Simulation summary

formula	space group	case	method	calculated VBM–CBM gap [eV]
GaIn3Te4	P3m1, #156	(0001) plane strained biaxially by -3%, remaining dimensions unchanged	TASK	1.35